Computed values

formula	system	theory	remark	core-level Hf 4f7/2 binding energy (from the vacuum level of the adsorbate-free surface, calibrated to one measured line) [eV]
monoclinic HfO2(001) hydroxylated to 7.6 bridged OH groups/nm²	surface Hf atom (bonded to 6 O, and to Br of the adsorbate; 1.1 Å below the adsorbate-free surface's top heavy atom) beside reacted HBr (split into Br (on Hf) and H (on O)), coverage 0.95 per nm²	HSE06 ΔSCF on r²SCAN+rVV10 geometries	its lab check passed, but had no case like this; its calibration, in a metal, may not carry over; other products may be lower; less sure for a transition metal in a compound	21.72